Relaxed structures from a DFT study of these cases:
- an O vacancy near the interface of amorphous SiO2 on amorphous InGaZnO4
- an O vacancy with added S near the interface of amorphous SiO2 on amorphous InGaZnO4

They can include metastable forms and reference structures, such as a clean host or a free molecule. Learned potentials proposed many of the starting structures, and made any amorphous part.

A periodic cell (Ga20In20O149SSi35Zn20, charge +5, net moment 1 μB), relaxed in r2SCAN:
245
Lattice="11 0 0 0 11 0 0 0 26.3236" pbc="T T T"
O 6.954 4.526 0.077
Si 9.363 10.072 0.099
O 7.671 9.995 0.232
Zn 8.914 2.071 0.334
O 4.637 10.273 0.25
O 6.743 1.903 0.416
Zn 0.546 5.793 0.389
O 9.887 0.517 0.468
O 4.664 3.795 0.525
O 1.623 7.464 0.534
Ga 6.265 0.155 0.634
O 2.061 2.495 0.582
O 1.98 10.346 0.746
In 5.494 5.809 0.944
O 9.67 5.979 1.006
O 6.769 7.452 1.174
O 10.06 9.029 1.161
Zn 3.017 3.896 1.72
Ga 0.923 8.799 1.787
O 9.184 3.206 1.909
In 8.761 7.548 1.895
In 1.788 1.024 2.017
O 1.129 4.778 2.085
Zn 4.494 9.515 2.409
O 6.019 10.921 2.436
Ga 10.71 3.713 2.712
O 4.295 5.487 2.655
O 2.642 8.54 2.824
Zn 7.829 2.555 2.998
O 10.944 7.587 3.13
O 0.649 10.365 3.08
O 3.44 0 3.235
O 3.178 2.586 3.164
O 6.03 3.012 3.185
O 0.578 2.207 3.395
Zn 3.664 7.082 3.592
O 8.206 8.671 3.627
Zn 0.824 5.967 3.654
Zn 7.435 10.422 3.651
In 4.953 1.344 3.778
Ga 5.479 4.633 3.819
O 6.966 5.727 3.857
O 8.528 1.016 4.014
O 5.112 8.374 4.108
Ga 2.187 9.95 4.08
O 10.279 4.639 4.352
In 10.553 0.702 4.487
Zn 6.835 7.54 4.605
Ga 2.283 2.352 4.764
In 9.96 8.296 4.824
O 2.39 6.165 4.851
O 6.245 0.163 5.166
O 1.649 0.66 5.258
In 8.383 5.056 5.253
O 4.704 4.801 5.535
O 4.072 2.142 5.611
O 7.202 3.363 5.682
O 2.178 9.111 5.689
Zn 5.24 9.504 5.695
O 8.531 7.061 5.839
O 10.305 10.056 5.848
O 1.652 3.646 5.949
In 7.82 1.382 6.111
O 9.976 1.918 6.217
Zn 10.72 3.718 6.154
O 0.131 7.163 6.245
Ga 1.913 7.412 6.158
Ga 2.989 4.872 6.287
Ga 5.607 3.596 6.65
O 6.05 8.046 6.903
In 1.434 10.599 7.05
Ga 4.224 1.086 7.104
O 4.157 10.274 7.053
O 9.306 4.849 7.288
O 2.996 6.493 7.401
Ga 9.852 6.69 7.495
O 5.778 1.947 7.603
Zn 5.074 6.593 7.726
Zn 9.618 10.046 7.68
O 7.642 10.592 7.717
O 3.574 3.916 7.932
O 6.221 4.953 7.877
Ga 7.318 8.716 8.004
O 2.621 1.133 8.081
Zn 10.147 1.801 8.265
O 8.245 2.247 8.272
O 9.096 8.232 8.266
O 10.992 0.08 8.506
O 1.892 9.053 8.542
Ga 7.78 4.063 8.609
Ga 2.236 2.817 8.665
O 0.445 3.235 8.799
O 0.253 6.248 8.848
Ga 6.828 0.919 8.936
In 3.877 9.746 9.051
In 2.103 7.107 9.35
O 4.327 7.643 9.443
Zn 4.792 3.803 9.53
O 5.109 0.322 9.601
Ga 10.736 4.704 9.693
O 8.883 4.867 9.945
O 6.96 8.629 9.859
O 6.577 3.438 9.996
Zn 0.999 9.87 10.135
O 3.125 2.869 10.354
O 7.774 0.535 10.471
Ga 5.579 7.905 10.776
O 2.836 10.228 10.933
In 8.478 9.631 10.956
O 4.119 5.226 11.074
O 10.442 10.247 11.111
In 3.825 1.051 11.173
O 1.572 7.895 11.232
O 0.481 4.814 11.391
In 7.578 2.372 11.49
Ga 8.2 5.572 11.536
O 6.309 6.233 11.486
O 9.67 2.32 11.558
Zn 1.921 3.522 11.803
O 9.098 7.111 11.844
Ga 10.654 0.854 12.018
O 1.347 1.616 12.142
O 5.638 1.876 12.139
S 5.137 5.348 12.167
O 4.876 8.61 12.266
In 0.242 6.804 12.428
Zn 10.238 3.729 12.748
O 7.906 4.178 12.686
O 7.681 9.507 12.841
In 2.819 8.955 12.853
O 3.693 0.874 13.336
O 10.017 0.03 13.635
O 2.48 4.117 13.592
O 2.144 6.819 13.648
Zn 8.642 7.97 13.618
Si 5.215 1.377 13.655
O 10.302 5.417 13.755
O 10.547 8.345 13.771
Ga 5.868 9.22 13.759
O 1.446 10.196 13.932
O 6.113 0.068 14.01
Zn 8.059 0.082 14.122
In 1.849 1.474 14.213
O 10.961 2.644 14.271
Si 10.913 9.817 14.322
Si 2.591 5.48 14.372
O 8.328 2.003 14.456
O 5.356 2.575 14.675
In 7.035 3.669 14.698
O 6.953 7.998 14.689
O 4.15 9.142 14.656
Si 9.705 2.439 15.249
O 6.405 5.485 15.153
Si 9.931 5.412 15.328
O 8.821 6.559 15.618
O 9.191 3.973 15.696
O 3.423 5.598 15.7
Si 7.173 6.755 15.729
O 10.447 9.89 15.876
O 2.219 1.874 16.111
O 0.335 5.543 16.107
Si 4.151 9.561 16.256
O 10.023 1.434 16.443
O 5.484 10.453 16.463
O 8.026 10.772 16.538
O 2.844 10.389 16.688
Si 9.637 10.9 16.857
O 4.536 3.645 17.084
Si 3.686 4.994 17.227
O 6.762 7.14 17.216
O 4.353 8.259 17.163
Si 2.561 0.879 17.324
Si 6.623 0.117 17.372
O 6.393 1.728 17.436
Si 0.709 5.448 17.711
O 2.189 4.803 17.806
Si 5.373 7.36 18.037
O 3.885 1.347 18.144
Si 5.052 2.455 18.054
O 4.56 5.971 18.16
O 0.671 6.969 18.247
O 1.348 0.809 18.37
O 10.608 4.511 18.417
O 10.002 10.648 18.381
O 6.641 10.495 18.853
Si 10.983 0.674 19.206
O 10.135 2.045 19.285
O 5.867 8.027 19.422
O 5.439 3.088 19.483
O 2.668 8.105 19.589
Si 10.388 3.568 19.731
Si 1.206 7.415 19.711
Si 5.968 9.56 19.999
O 4.423 9.929 20.32
O 3.208 4.115 20.445
O 0.229 8.467 20.448
O 0.732 3.543 20.611
O 9.131 4.131 20.591
O 1.343 6.061 20.569
O 0.307 0.099 20.658
Si 4.771 3.869 20.725
O 5.421 5.342 20.945
Si 3.392 8.81 20.868
Si 1.82 4.615 21.082
Si 0.68 9.719 21.397
O 6.765 9.717 21.377
O 4.083 7.622 21.742
O 2.258 9.569 21.727
O 4.939 2.988 22.066
Si 5.067 6.401 22.117
Si 8.823 3.975 22.17
O 7.544 3.042 22.431
O 6.472 7.033 22.562
O 1.934 4.736 22.687
O 8.928 8.037 22.838
O 10.924 9.721 22.804
O 6.131 0.844 22.905
O 10.184 3.426 22.852
O 8.555 5.402 22.929
Si 6.819 10.386 22.864
Si 6.147 2.441 22.98
O 8.41 10.612 23.145
Si 7.913 6.859 23.216
O 4.404 5.543 23.354
Si 9.487 9.447 23.424
Si 2.97 4.988 23.884
O 6.124 9.49 24.007
Si 10.581 3.405 24.413
O 5.869 2.931 24.51
O 0.724 2.287 24.65
O 3.02 3.572 24.693
O 7.705 6.865 24.849
O 2.434 6.198 24.854
O 9.698 9.364 25.02
O 2.96 0.824 25.091
O 9.12 3.14 25.138
O 10.916 4.868 25.089
O 2.878 8.999 25.05
Si 2.215 2.287 25.288
In 6.347 8.36 25.634
In 8.775 5.207 25.651
Si 2.836 7.507 25.725
Si 3.102 10.393 25.867
Si 5.988 3.235 26.076
O 4.396 7.287 26.231

A periodic cell (Ga20In20O149SSi35Zn20, charge +6), relaxed in r2SCAN:
245
Lattice="11 0 0 0 11 0 0 0 26.3236" pbc="T T T"
O 6.99 4.539 0.092
Si 9.391 10.078 0.064
O 7.701 10.016 0.213
O 4.681 10.287 0.222
Zn 8.971 2.072 0.303
Zn 0.581 5.811 0.339
O 9.941 0.52 0.402
O 6.792 1.925 0.484
O 4.702 3.804 0.547
O 1.648 7.483 0.513
Ga 6.3 0.17 0.637
O 2.075 2.51 0.565
O 2.023 10.358 0.729
In 5.535 5.825 0.966
O 9.712 5.989 0.973
O 10.099 9.049 1.129
O 6.806 7.474 1.181
Zn 3.042 3.914 1.702
Ga 0.954 8.831 1.749
O 9.233 3.217 1.867
In 8.817 7.563 1.864
In 1.822 1.044 2.001
O 1.169 4.811 2.054
Zn 4.518 9.524 2.397
O 6.037 10.92 2.432
Ga 10.747 3.748 2.671
O 4.321 5.499 2.669
O 2.672 8.551 2.8
Zn 7.85 2.577 2.915
O 0.673 10.399 3.043
O 3.209 2.599 3.139
O 10.963 7.626 3.112
O 3.464 0.009 3.218
O 6.078 3.023 3.263
O 0.61 2.251 3.379
Zn 0.863 6.016 3.602
Zn 3.679 7.097 3.591
O 8.251 8.71 3.582
Zn 7.463 10.452 3.648
In 4.973 1.35 3.768
Ga 5.506 4.654 3.838
O 7.01 5.73 3.779
O 8.529 1.065 4.003
Ga 2.203 9.96 4.046
O 5.138 8.373 4.104
O 10.303 4.697 4.304
In 10.565 0.734 4.443
Zn 6.872 7.557 4.468
Ga 2.307 2.385 4.739
In 9.976 8.326 4.813
O 2.398 6.193 4.85
O 6.26 0.16 5.157
O 1.675 0.689 5.215
In 8.403 5.096 5.213
O 4.093 2.193 5.585
O 4.763 4.893 5.564
O 2.113 9.103 5.639
Zn 5.292 9.492 5.699
O 7.223 3.474 5.81
O 8.502 7.1 5.804
O 10.312 10.099 5.822
O 1.701 3.667 5.968
Zn 10.764 3.778 6.046
In 7.809 1.435 6.097
O 10.026 1.992 6.133
O 0.11 7.155 6.238
Ga 1.892 7.421 6.176
Ga 3.021 4.929 6.263
Ga 5.566 3.635 6.71
Ga 4.278 1.093 7.043
O 5.995 8.126 7.035
O 4.078 10.291 6.953
In 1.481 10.631 6.987
O 9.31 4.892 7.291
O 2.963 6.511 7.43
O 5.86 1.912 7.492
Ga 9.819 6.738 7.486
Zn 9.618 10.101 7.65
O 7.679 10.658 7.74
Zn 5.058 6.621 7.768
O 3.698 3.939 7.883
O 2.682 1.178 8.056
Zn 10.275 1.871 8.128
O 6.193 4.94 8.074
Ga 7.316 8.817 8.055
O 8.379 2.228 8.194
O 9.092 8.276 8.257
O 0.036 0.132 8.445
Ga 7.862 4.005 8.503
O 1.865 9.103 8.511
Ga 2.323 2.879 8.592
O 0.529 3.28 8.805
O 0.217 6.323 8.897
Ga 6.895 1.062 8.984
In 3.872 9.768 8.957
In 2.036 7.225 9.409
O 5.167 0.299 9.524
O 4.268 7.665 9.474
Zn 4.935 3.905 9.562
Ga 10.798 4.733 9.685
O 6.629 3.018 9.821
O 8.912 4.791 9.934
O 6.981 8.683 9.902
Zn 0.949 10.139 10.01
O 3.17 2.961 10.309
O 7.795 0.525 10.546
Ga 5.529 8.025 10.763
O 2.781 10.395 10.781
In 3.924 1.122 11.012
In 8.486 9.628 11.062
O 10.432 10.352 11.121
Ga 8.28 5.857 11.252
O 1.654 7.974 11.347
O 0.532 4.852 11.4
O 6.444 6.479 11.383
O 4.809 4.696 11.491
In 7.489 2.328 11.58
Zn 1.988 3.537 11.739
O 9.5 2.448 11.811
O 9.231 7.257 11.784
Ga 10.528 0.928 12.079
O 1.19 1.739 12.156
O 5.582 1.847 12.206
O 4.83 8.793 12.215
O 7.206 4.553 12.345
S 5.812 5.325 12.375
In 0.319 6.854 12.513
In 2.824 9.345 12.743
Zn 10.492 3.748 12.809
O 7.673 9.438 12.971
O 3.591 0.69 13.187
Si 5.075 1.235 13.65
O 9.886 0.044 13.662
O 2.348 3.864 13.673
O 10.118 5.414 13.728
O 2.043 6.56 13.72
Zn 8.643 7.888 13.7
O 10.531 8.37 13.829
Ga 5.845 9.11 13.762
O 1.352 10.318 13.927
O 6.04 10.994 14.039
Zn 7.974 0.104 14.185
In 1.825 1.593 14.192
Si 10.848 9.867 14.34
O 10.832 2.597 14.357
Si 2.509 5.252 14.427
O 6.774 7.604 14.47
O 8.099 2.069 14.644
O 4.103 9.124 14.64
O 4.993 2.382 14.728
Si 9.561 2.475 15.33
Si 9.863 5.38 15.341
O 6.52 5.133 15.39
O 8.786 6.573 15.626
In 6.555 3.178 15.699
O 3.486 5.384 15.661
Si 7.116 6.571 15.705
O 9.172 3.986 15.846
O 10.421 9.933 15.906
O 2.216 1.877 16.115
O 0.322 5.492 16.062
Si 4.069 9.516 16.236
O 9.877 1.451 16.516
O 5.417 10.392 16.505
O 7.963 10.723 16.542
O 2.777 10.366 16.66
Si 9.581 10.899 16.892
O 6.675 7.187 17.107
O 4.236 8.209 17.141
O 4.611 3.587 17.178
Si 3.69 4.941 17.234
Si 2.479 0.841 17.305
Si 6.576 0.04 17.375
O 6.317 1.712 17.399
Si 0.703 5.4 17.676
O 2.189 4.739 17.776
Si 5.322 7.364 17.989
O 4.566 5.937 18.135
O 3.799 1.272 18.189
Si 4.958 2.357 18.195
O 0.694 6.923 18.206
O 1.249 0.778 18.319
O 10.616 4.474 18.412
O 9.906 10.633 18.422
O 6.592 10.561 18.891
Si 10.922 0.648 19.224
O 10.096 2.029 19.328
O 5.858 8.049 19.348
O 5.426 2.943 19.595
O 2.673 8.08 19.559
Si 10.379 3.556 19.744
Si 1.215 7.38 19.675
Si 5.945 9.551 20.005
O 4.403 9.911 20.32
O 3.206 4.043 20.442
O 0.231 8.428 20.41
O 1.37 6.025 20.529
O 0.31 0.06 20.65
O 0.73 3.52 20.613
O 9.124 4.141 20.591
Si 4.754 3.811 20.801
O 5.414 5.284 20.937
Si 3.384 8.773 20.852
Si 1.824 4.587 21.079
Si 0.676 9.67 21.378
O 6.763 9.691 21.364
O 4.098 7.583 21.698
O 2.25 9.514 21.717
Si 5.082 6.372 22.099
O 4.913 2.97 22.157
Si 8.819 3.963 22.173
O 7.531 3.034 22.419
O 6.494 7.005 22.502
O 1.96 4.738 22.677
O 10.188 3.408 22.829
O 8.931 8.009 22.812
O 10.93 9.675 22.785
O 6.146 0.821 22.9
Si 6.832 10.362 22.854
Si 6.162 2.415 23.019
O 8.557 5.379 22.953
O 8.424 10.59 23.112
Si 7.912 6.844 23.207
O 4.428 5.539 23.35
Si 9.49 9.416 23.403
Si 2.99 4.994 23.883
O 6.144 9.448 23.981
Si 10.603 3.408 24.388
O 0.752 2.296 24.622
O 5.921 2.884 24.557
O 3.049 3.583 24.693
O 2.461 6.211 24.844
O 7.689 6.861 24.836
O 2.924 9.007 25.034
O 9.694 9.332 24.997
O 2.991 0.837 25.076
O 9.141 3.15 25.113
O 10.94 4.875 25.051
Si 2.237 2.295 25.273
In 8.799 5.215 25.626
In 6.361 8.374 25.643
Si 2.871 7.52 25.716
Si 3.142 10.405 25.848
Si 6.031 3.241 26.113
O 4.424 7.29 26.238

A periodic cell (Ga20In20O149SSi35Zn20, charge +4), relaxed in r2SCAN:
245
Lattice="11 0 0 0 11 0 0 0 26.3236" pbc="T T T"
O 6.949 4.527 0.058
Si 9.358 10.075 0.109
O 7.667 9.992 0.234
O 4.652 10.26 0.229
O 6.735 1.898 0.399
Zn 8.901 2.079 0.362
Zn 0.544 5.778 0.418
O 9.872 0.521 0.491
O 4.667 3.791 0.524
O 1.617 7.454 0.536
Ga 6.261 0.153 0.647
O 2.077 2.485 0.594
O 1.993 10.344 0.752
In 5.497 5.799 0.97
O 9.664 5.975 1.004
O 6.766 7.447 1.172
O 10.058 9.018 1.153
Zn 3.022 3.881 1.752
Ga 0.918 8.786 1.8
O 9.16 3.217 1.931
In 8.758 7.54 1.897
In 1.79 1.013 2.038
O 1.119 4.764 2.104
O 6.009 10.9 2.442
Zn 4.502 9.487 2.455
Ga 10.7 3.695 2.735
O 4.288 5.459 2.673
O 2.639 8.514 2.831
Zn 7.819 2.548 3.031
O 10.93 7.57 3.132
O 0.642 10.344 3.072
O 3.155 2.554 3.182
O 6.01 2.98 3.189
O 3.436 10.969 3.254
O 0.553 2.18 3.393
Zn 3.648 7.055 3.622
O 8.194 8.658 3.614
Zn 0.807 5.953 3.683
Zn 7.428 10.409 3.672
In 4.943 1.314 3.816
Ga 5.484 4.603 3.841
O 6.967 5.704 3.831
O 8.502 1.012 4.035
O 5.103 8.341 4.134
Ga 2.167 9.928 4.089
O 10.276 4.631 4.368
In 10.53 0.687 4.504
Zn 6.831 7.518 4.6
Ga 2.281 2.313 4.802
In 9.938 8.275 4.831
O 2.374 6.151 4.876
O 6.236 0.113 5.172
O 1.619 0.623 5.257
In 8.374 5.045 5.263
O 4.705 4.783 5.544
O 4.04 2.084 5.627
O 7.176 3.382 5.698
O 2.129 9.07 5.683
Zn 5.229 9.477 5.736
O 8.489 7.051 5.825
O 10.244 10.04 5.831
O 1.647 3.628 5.966
In 7.784 1.381 6.148
O 9.966 1.922 6.207
Zn 10.714 3.718 6.187
O 0.097 7.128 6.249
Ga 1.882 7.385 6.203
Ga 2.991 4.854 6.295
Ga 5.584 3.612 6.72
O 6.022 8.051 6.957
O 4.089 10.25 7.058
In 1.478 10.572 7.072
Ga 4.24 1.062 7.157
O 9.29 4.851 7.308
O 2.974 6.455 7.426
O 5.848 1.895 7.501
Ga 9.832 6.688 7.528
Zn 9.591 10.05 7.673
Zn 5.066 6.591 7.789
O 7.625 10.598 7.768
O 3.639 3.885 7.91
O 6.221 4.955 7.943
O 2.601 1.153 8.061
Ga 7.284 8.736 8.063
Zn 10.186 1.782 8.251
O 8.295 2.238 8.265
O 9.068 8.23 8.271
O -0.001 0.05 8.48
O 1.902 9.002 8.534
Ga 2.247 2.835 8.646
Ga 7.782 4.031 8.621
O 0.445 3.258 8.782
O 0.223 6.235 8.862
Ga 6.81 1.016 8.991
In 3.891 9.703 9.081
In 2.099 7.06 9.385
O 5.047 0.379 9.52
O 4.315 7.619 9.471
Zn 4.773 3.893 9.671
Ga 10.68 4.697 9.707
O 6.54 3.192 9.891
O 6.919 8.565 9.908
O 8.81 4.86 9.985
Zn 0.974 9.794 10.137
O 3.105 2.857 10.332
O 7.736 0.507 10.505
Ga 5.55 7.79 10.851
O 2.813 10.225 10.916
O 4.102 5.272 11.006
In 8.45 9.599 10.963
O 10.411 10.252 11.076
In 3.801 1.048 11.158
O 1.478 7.933 11.184
O 0.46 4.813 11.385
O 9.673 2.319 11.523
In 7.579 2.356 11.517
Ga 8.105 5.609 11.586
O 6.239 6.255 11.742
Zn 1.925 3.538 11.765
O 9.075 7.116 11.848
Ga 10.654 0.851 11.978
O 1.344 1.621 12.122
O 5.633 1.825 12.124
O 4.864 8.734 12.224
S 4.975 5.232 12.31
In 0.265 6.793 12.45
Zn 10.219 3.74 12.728
O 7.947 4.153 12.692
In 2.821 8.969 12.844
O 7.705 9.523 12.873
O 3.684 0.853 13.327
O 2.67 4.162 13.431
O 2.295 6.88 13.49
O 10.036 0.046 13.614
Si 5.205 1.361 13.644
Zn 8.643 7.959 13.626
O 10.296 5.428 13.744
Ga 5.858 9.236 13.74
O 10.559 8.351 13.768
O 1.452 10.206 13.931
O 6.113 0.071 14.034
Si 3.084 5.582 14.015
Zn 8.067 0.095 14.093
In 1.841 1.477 14.186
O 10.964 2.669 14.256
Si 10.916 9.829 14.307
O 8.334 2.005 14.444
O 6.887 7.948 14.616
O 5.35 2.565 14.655
In 7.022 3.667 14.658
O 4.152 9.156 14.665
Si 9.708 2.462 15.233
O 6.393 5.443 15.244
Si 9.907 5.437 15.312
O 3.587 5.644 15.523
O 8.784 6.588 15.553
O 9.178 3.989 15.677
Si 7.141 6.765 15.705
O 10.44 9.911 15.86
O 2.206 1.904 16.081
O 0.245 5.634 16.141
Si 4.143 9.589 16.254
O 10.022 1.458 16.434
O 5.482 10.467 16.48
O 8.028 10.785 16.553
O 2.841 10.43 16.675
Si 9.64 10.922 16.845
O 4.556 3.664 17.005
Si 3.745 5.047 17.059
O 6.766 7.249 17.177
O 4.314 8.304 17.192
Si 2.561 0.923 17.299
Si 6.625 0.136 17.375
O 6.4 1.748 17.427
O 2.244 4.889 17.643
Si 0.742 5.485 17.676
Si 5.055 2.5 18.005
Si 5.373 7.398 18.008
O 3.884 1.398 18.117
O 4.61 5.98 18.061
O 0.697 6.983 18.279
O 1.357 0.857 18.359
O 10.709 4.504 18.438
O 10.023 10.666 18.367
O 6.638 10.52 18.863
Si 10.998 0.692 19.194
O 10.141 2.057 19.299
O 5.441 3.145 19.432
O 5.86 8.039 19.413
O 2.69 8.087 19.636
Si 10.429 3.575 19.74
Si 1.222 7.409 19.742
Si 5.97 9.569 19.995
O 4.429 9.939 20.34
O 3.209 4.131 20.428
O 0.246 8.468 20.475
O 0.333 0.104 20.641
O 9.172 4.156 20.599
O 1.333 6.054 20.605
O 0.753 3.517 20.652
Si 4.777 3.897 20.691
O 5.411 5.374 20.933
Si 3.407 8.819 20.899
Si 1.831 4.609 21.098
Si 0.694 9.734 21.402
O 6.774 9.714 21.373
O 2.269 9.585 21.748
O 4.101 7.646 21.792
O 4.966 3.004 22.024
Si 5.08 6.41 22.131
Si 8.848 3.989 22.174
O 7.56 3.062 22.425
O 6.495 7.026 22.562
O 1.963 4.722 22.7
O 8.944 8.052 22.843
O 10.928 9.756 22.803
O 6.141 0.856 22.882
O 10.195 3.426 22.87
O 8.583 5.414 22.943
Si 6.823 10.393 22.856
Si 6.158 2.455 22.958
O 8.413 10.628 23.135
Si 7.934 6.872 23.225
O 4.428 5.538 23.365
Si 9.494 9.469 23.424
Si 2.993 4.981 23.897
O 6.136 9.493 24.001
Si 10.59 3.402 24.431
O 5.868 2.937 24.491
O 0.736 2.285 24.665
O 3.037 3.562 24.703
O 2.448 6.191 24.858
O 7.718 6.882 24.856
O 9.705 9.394 25.019
O 2.967 0.817 25.093
O 10.926 4.865 25.102
O 2.879 8.989 25.058
O 9.131 3.135 25.155
Si 2.227 2.281 25.302
In 8.776 5.207 25.648
In 6.332 8.367 25.64
Si 2.837 7.499 25.736
Si 3.11 10.386 25.873
Si 5.984 3.234 26.062
O 4.395 7.277 26.246

A periodic cell (Ga20In20O149SSi35Zn20, charge +6), relaxed in r2SCAN:
245
Lattice="11 0 0 0 11 0 0 0 26.3236" pbc="T T T"
O 6.981 4.539 0.068
Si 9.392 10.095 0.059
O 7.702 10.017 0.224
O 4.696 10.283 0.231
Zn 8.977 2.089 0.308
Zn 0.576 5.807 0.342
O 9.94 0.535 0.404
O 6.794 1.923 0.494
O 1.644 7.488 0.515
O 2.095 2.513 0.597
O 4.705 3.789 0.568
Ga 6.309 0.168 0.68
O 2.048 10.372 0.758
In 5.518 5.819 0.947
O 9.7 6.007 0.928
O 10.108 9.063 1.117
O 6.76 7.486 1.174
Zn 3.043 3.906 1.751
In 8.793 7.579 1.782
Ga 0.952 8.829 1.755
O 9.226 3.253 1.855
In 1.833 1.051 2.041
O 1.16 4.804 2.058
Zn 4.496 9.534 2.41
O 6.029 10.891 2.473
Ga 10.75 3.725 2.68
O 4.305 5.495 2.664
O 2.7 8.552 2.808
Zn 7.839 2.592 2.886
O 0.679 10.39 3.049
O 10.977 7.624 3.099
O 3.221 2.614 3.228
O 3.463 0.013 3.281
O 6.06 2.977 3.272
O 0.599 2.229 3.385
O 8.222 8.682 3.5
Zn 0.85 6.007 3.603
Zn 3.669 7.081 3.614
O 7.003 5.674 3.706
Zn 7.507 10.452 3.666
Ga 5.486 4.617 3.813
In 4.993 1.313 3.862
O 8.527 1.098 3.975
Ga 2.189 9.942 4.062
O 5.118 8.345 4.199
O 10.306 4.684 4.308
Zn 6.85 7.516 4.319
In 10.56 0.711 4.456
Ga 2.349 2.352 4.832
In 9.916 8.289 4.769
O 2.383 6.18 4.864
O 6.33 0.105 5.217
In 8.388 5.09 5.18
O 1.641 0.681 5.259
O 4.774 4.871 5.548
O 1.986 9.088 5.638
O 4.13 2.144 5.693
O 10.012 10.091 5.72
O 7.236 3.467 5.794
O 8.398 7.097 5.781
Zn 5.304 9.488 5.757
O 1.719 3.644 6.048
In 7.862 1.448 6.088
O 10.032 1.971 6.148
Zn 10.765 3.764 6.053
O 0.072 7.131 6.189
Ga 1.861 7.405 6.198
Ga 3.039 4.935 6.261
Ga 5.581 3.618 6.706
O 3.985 10.327 6.916
In 1.701 10.646 7.058
Ga 4.372 1.089 7.23
O 9.335 4.843 7.236
O 2.97 6.508 7.426
O 5.771 8.306 7.414
O 5.988 1.909 7.489
Ga 9.852 6.652 7.458
Zn 9.686 10.011 7.615
Zn 5.059 6.535 7.848
O 3.756 3.977 7.901
O 7.752 10.561 7.902
Zn 10.346 1.792 8.134
O 6.238 4.934 8.064
O 2.732 1.249 8.151
Ga 7.361 8.757 8.156
O 8.455 2.201 8.264
O 9.109 8.144 8.287
O 0.12 0.034 8.374
Ga 7.874 3.978 8.541
O 2.001 9.014 8.499
Ga 2.325 2.965 8.585
O 0.511 3.277 8.84
O 0.254 6.278 8.857
In 4.077 9.53 8.889
Ga 6.982 1.028 9.012
O 5.177 0.267 9.337
In 2.055 7.16 9.443
Zn 4.958 3.92 9.649
O 4.291 7.443 9.61
Ga 10.751 4.735 9.704
O 6.663 3.012 9.832
O 8.848 5.035 9.856
O 7.162 8.208 10.034
Zn 1.051 10.045 10.018
O 3.178 2.996 10.306
O 7.726 0.447 10.648
Ga 8.249 6.619 10.566
O 2.908 10.29 10.713
In 3.88 1.085 10.861
Ga 5.537 7.729 10.923
O 10.508 10.477 11.028
In 8.616 9.662 11.225
O 1.623 8.033 11.314
O 0.513 4.89 11.397
O 4.78 4.733 11.516
O 6.601 6.295 11.548
In 7.458 2.32 11.629
O 9.352 7.531 11.635
O 9.499 2.508 11.694
Zn 1.983 3.572 11.735
Ga 10.564 1.019 12.034
O 5.51 1.72 12.083
O 1.25 1.754 12.103
O 4.876 8.739 12.223
S 5.809 5.159 12.521
In 0.316 6.903 12.494
O 6.924 4.176 12.706
In 2.862 9.387 12.741
Zn 10.354 3.859 12.755
O 3.543 0.607 13.144
O 7.688 9.391 13.06
O 9.852 0.044 13.556
Si 5.026 1.174 13.556
O 2.347 3.889 13.663
O 10.066 5.521 13.709
O 2.052 6.588 13.673
Zn 8.638 7.807 13.738
O 10.511 8.376 13.833
Ga 5.849 9.073 13.793
O 1.324 10.333 13.886
O 6.014 10.972 14.004
In 1.827 1.613 14.147
Zn 7.95 0.086 14.21
O 10.783 2.609 14.236
Si 10.818 9.893 14.287
Si 2.525 5.286 14.388
O 6.74 7.549 14.486
O 8.076 2.065 14.583
O 4.944 2.36 14.601
O 4.089 9.104 14.638
Si 9.541 2.496 15.253
Si 9.845 5.418 15.329
In 6.493 3.161 15.583
O 6.483 5.13 15.563
O 3.478 5.433 15.637
O 8.76 6.59 15.664
O 9.165 4.003 15.768
Si 7.089 6.576 15.763
O 10.378 9.984 15.848
O 2.169 1.895 16.078
O 0.297 5.525 16.053
Si 4.041 9.522 16.228
O 9.866 1.49 16.454
O 5.399 10.389 16.48
O 7.937 10.763 16.512
O 2.753 10.39 16.625
Si 9.559 10.945 16.851
O 4.563 3.592 17.124
O 6.655 7.274 17.128
Si 3.678 4.966 17.204
O 4.19 8.232 17.16
Si 2.452 0.864 17.27
O 6.279 1.727 17.348
Si 6.545 0.06 17.352
O 2.175 4.764 17.747
Si 0.688 5.424 17.663
Si 5.288 7.392 17.999
O 4.561 5.947 18.115
O 3.773 1.292 18.152
Si 4.93 2.382 18.152
O 0.692 6.941 18.206
O 1.226 0.805 18.291
O 10.6 4.501 18.404
O 9.883 10.671 18.379
O 6.562 10.578 18.868
Si 10.901 0.673 19.195
O 10.074 2.054 19.307
O 5.81 8.069 19.367
O 5.402 2.972 19.551
O 2.67 8.091 19.573
Si 10.362 3.578 19.733
Si 1.211 7.39 19.678
Si 5.921 9.579 19.999
O 4.385 9.946 20.334
O 3.187 4.04 20.428
O 0.22 8.437 20.405
O 1.365 6.035 20.533
O 0.286 0.07 20.616
O 0.713 3.531 20.601
O 9.117 4.162 20.601
Si 4.741 3.828 20.775
O 5.377 5.311 20.915
Si 3.372 8.799 20.864
Si 1.812 4.59 21.073
O 6.757 9.714 21.347
Si 0.656 9.691 21.362
O 4.087 7.615 21.72
O 2.228 9.542 21.713
O 4.923 2.992 22.133
Si 5.065 6.388 22.093
Si 8.824 3.974 22.184
O 7.534 3.049 22.436
O 6.491 6.998 22.487
O 1.953 4.725 22.672
O 10.197 3.414 22.831
O 8.919 8.023 22.813
O 10.905 9.704 22.766
Si 6.814 10.376 22.842
O 6.13 0.835 22.881
Si 6.155 2.427 23.012
O 8.562 5.389 22.981
O 8.404 10.604 23.113
Si 7.9 6.858 23.21
O 4.415 5.549 23.344
Si 9.474 9.434 23.396
Si 2.975 5.008 23.878
O 6.123 9.455 23.961
Si 10.611 3.406 24.391
O 0.761 2.298 24.648
O 5.901 2.873 24.558
O 3.039 3.612 24.717
O 2.434 6.241 24.814
O 7.668 6.883 24.837
O 2.917 9.029 25.045
O 9.691 9.355 24.989
O 3.007 0.856 25.099
O 9.143 3.146 25.104
O 10.946 4.872 25.051
Si 2.247 2.311 25.302
In 8.789 5.214 25.59
In 6.32 8.393 25.634
Si 2.854 7.532 25.706
Si 3.151 10.421 25.865
Si 6.026 3.232 26.113
O 4.407 7.282 26.215
